DFT results

With optB88-vdW//rev-vdW-DF2, we obtain for the reaction CH2NH2* → CHNH2* + H* on Ru(10-15) (remark: not checked against measurements) a reaction energy (each species adsorbed separately) of 0.06 eV. With r2SCAN+rVV10//rev-vdW-DF2, we obtain for the reaction NH* + O* → OH* + N* on Mo(321) (remark: not checked against measurements) a reaction energy (each species adsorbed separately) of 0.54 eV. Calculations on the reaction O-H* + Ru(chd)(CO)3 → O-Ru(CO)3(chd·H)* (Ru(chd)(CO)3 = tricarbonyl(1,3-cyclohexadiene)ruthenium) at a full inhibitor layer of bis(dimethylamino)dimethylsilane (bound by SiMe2(NMe2)2 + H* → SiC4H12N* + C2H7N; 2.1 per nm²), less one molecule per cell, on non-crystalline SiO2 with 4.1 surface OH groups per square nanometer (simulation cell cross-section 1.45 nm²) with optB88-vdW//r2SCAN+rVV10 (remark: not checked against measurements; one patch of a glass that a learned potential made; the reference layer relaxed to a lower form; the slab has a lower form) yield a reaction energy (from the separated reactants to the adsorbed products) of -0.42 eV. With rev-vdW-DF2, we obtain for the reaction Ti(CH3)(Cp)* → Ti(CH3)* + (Cp)* on Si-terminated C54-TiSi2(111) (remark: this method puts whole depositions too far uphill; the surface itself rearranges) a reaction energy (each species adsorbed separately) of 0.67 eV. Calculations on the reaction C6H6* → cyclo[CCHCHCHCHCH]* + H* on Si-terminated TiSi(210) (axes b < c < a) with optB88-vdW//rev-vdW-DF2 (remark: not checked against measurements) yield a reaction energy (each species adsorbed separately) of 0.23 eV. Calculations on the bond scission of adsorbed WOCl3 that gives WCl3* and O* on tungsten (110) with optB88-vdW//rev-vdW-DF2 (remark: this method puts whole depositions too far uphill) yield a reaction energy (each species adsorbed separately) of -0.35 eV. Calculations on the reaction MoF6 → MoF5* + F* (dissociative adsorption) on bare monoclinic HfO2(-111) (1.31 nm² cell) with HSE06-D3(BJ)//r2SCAN+rVV10 (remark: not checked against measurements; a further reaction gives a lower product) yield a reaction energy (from the separated reactants to the product) of -3.38 eV. With rev-vdW-DF2, we obtain for SiHCl3* → SiCl3* + H* on the Mo/Si-terminated (110) surface of tetragonal MoSi2 (remark: not checked against measurements) a reaction energy (each species adsorbed separately) of 0.02 eV. Calculations on SiH2N(CH3)2* dissociation to N(CH3)2* + SiH2* on NiSi2(111)-Si with r2SCAN+rVV10//rev-vdW-DF2 (remark: not checked against measurements) yield a reaction energy (each species adsorbed separately) of 0.00 eV. With rev-vdW-DF2, we obtain for the reaction SiHCl3* → SiHCl2* + Cl* on Ni(111) (remark: not checked against measurements) a reaction energy (each species adsorbed separately) of -1.48 eV. Calculations on the etch step (*Ge)(*Si)(*SiF)SiF + F2(g) → (*Ge)(*Si)SiF2 + *SiF2 (F2 breaking the Si-Si dimer bond; Ge in place of one of the site's Si neighbours) on (2×1)-reconstructed Si(100) carrying one F on every dimer atom (1.18 nm^2 surface supercell) with HSE06-D3(BJ)//r2SCAN+rVV10 (remark: not checked against measurements) yield a reaction energy (from the separated reactants to the product) of -8.25 eV. Calculations on the dissociation of adsorbed CH2NH2 into adsorbed CH2 and NH2 on the Si-terminated (112) surface of tetragonal WSi2 with rev-vdW-DF2 (remark: not checked against measurements; the surface itself rearranges) yield a reaction energy (each species adsorbed separately) of -0.81 eV. Calculations on the reaction Ta(N(CH3)2)3(NH)* → Ta(N(CH3)2)2(NH)* + N(CH3)2* on N-terminated ε-TaN(10-11) with RPBE//rev-vdW-DF2 (remark: this method puts whole depositions too far uphill) yield a reaction energy (each species adsorbed separately) of -1.05 eV. Calculations on the reaction Ir(C2H4)2(acac)* → Ir(C2H4)(acac)* + C2H4* on Ir(211) (acac: acetylacetonate) with rev-vdW-DF2 (remark: this method puts whole depositions too far uphill) yield a reaction energy (each species adsorbed separately) of -2.37 eV. With HSE06-D3(BJ)//r2SCAN+rVV10, we obtain for the reaction Ga (second layer) + Si (top layer) → Ga (top layer) + Si (second layer) (direct exchange between the top two layers; the two bonded atoms swap places directly, with no adatom or vacancy to help) on clean Si(001)-(2×1) surface, εxx = εyy = −3.0% (periodic surface cell, 2.22 nm²) (remark: not checked against measurements; its electronic state is in doubt) a reaction energy of -0.53 eV and a reaction energy (to the product, at the best site found) of -0.72 eV. Calculations on the reaction Rh(Me-amd)* + H* → Rh* + HMe-amd* on Si-terminated MnP-type RhSi(011) (axes b < a < c) (HMe-amd: N,N'-dimethylacetamidine, Me-amd: N,N'-dimethylacetamidinate) with optB88-vdW//rev-vdW-DF2 (remark: this method puts whole depositions too far uphill) yield a reaction energy (each species adsorbed separately) of 0.50 eV. With RPBE//r2SCAN+rVV10, we obtain for the reaction APTES → C9H22NO3Si* + H* (by N-H scission, with the H going to the surface's N; APTES = (3-aminopropyl)triethoxysilane) on clean TiN(100) (simulation cell cross-section 1.16 nm²) (remark: not checked against measurements; the product is barely a minimum) a reaction energy (from the separated reactants to the adsorbed products) of 1.50 eV. Calculations on the dissociation of adsorbed CH2N into adsorbed HCN and H on the Al/Ni-terminated NiAl(110) surface with RPBE//rev-vdW-DF2 (remark: not checked against measurements) yield a reaction energy (each species adsorbed separately) of 0.59 eV. Calculations on the reaction of adsorbed Al(CH3CH(CH2)CH3)3 with adsorbed CoCl2 to give adsorbed Al(CH3CH(CH2)CH3)3Cl and CoCl on the Al/Co-terminated (110) surface of CoAl with rev-vdW-DF2 (remark: this method puts whole depositions too far uphill; the program warned about an electronic state) yield a reaction energy (each species adsorbed separately) of 0.02 eV. With optB88-vdW//rev-vdW-DF2, we obtain for splitting of SiH2(CH3)2* into co-products SiH2CH3* and CH3* on the (0001) face of cobalt (remark: not checked against measurements) a reaction energy (each species adsorbed separately) of -1.19 eV. With HSE06-D3(BJ)//r2SCAN+rVV10, we obtain for the reaction C2H3O2* + H2 → AcOH + H* at a full inhibitor layer of acetic acid (bound by AcOH + OH* → C2H3O2* + H2O; 4.5 per nm²) on hydroxylated monoclinic ZrO2(-111), with 4.5 bridging OH per nm² (1.33 nm² cell) (remark: r2SCAN+rVV10 missed its lab check on layers' densities and losses) a reaction energy (from the separated reactants to the adsorbed products) of 0.81 eV, a reaction energy (from the separated reactants to the separated products) of 2.11 eV and a desorption energy of the gaseous product of 1.29 eV. Calculations on the bond scission of adsorbed CH2CH that gives CH2C* and H* on copper (111) with RPBE//rev-vdW-DF2 (remark: not checked against measurements) yield a reaction energy (each species adsorbed separately) of 0.33 eV. With r2SCAN+rVV10//rev-vdW-DF2, we obtain for dissociation of adsorbed cyclo[CH2CH2CH2CHCH] into cyclo[CH2CH2CHCHCH]* and H* on Rh(211) (remark: not checked against measurements; the slab's lower magnetic state isn't used) a reaction energy (each species adsorbed separately) of -0.44 eV. Calculations on the dissociation of adsorbed CH3C(CH3)N into adsorbed CH3C(CH2)N and H on the Ni/Si-terminated NiSi(111) surface with r2SCAN+rVV10//rev-vdW-DF2 (remark: not checked against measurements) yield a reaction energy (each species adsorbed separately) of -0.60 eV.